First-principles data

PdSe₂ (palladium diselenide) [R3̄m, #166] by r2SCAN+rVV10 → absorption cross section per particle volume (C_abs/V) for a small sphere immersed in water, 400 to 700 nm 14 μm²/μm³, absorption cross section per particle volume (C_abs/V) for a small sphere immersed in water, 700 to 1350 nm 3.7 μm²/μm³
Cl₆KNa₂Ru [R3, #146] by r2SCAN+rVV10 shifted to the HSE06 gap → RI at 589 nm (polarization ⊥ c) 1.81, c-axis refractive index at 589 nm 1.87
LaCu3Zn [I4mm] by r2SCAN → absorption cross section per particle volume (C_abs/V) for a small sphere immersed in water, 400 to 700 nm 23 μm²/μm³, absorption cross section per particle volume (C_abs/V) for a small sphere immersed in water, 700 to 1350 nm 3.9 μm²/μm³
zinc-blende indium nitride by r2SCAN → density of states at the Fermi level 0.002 per eV per atom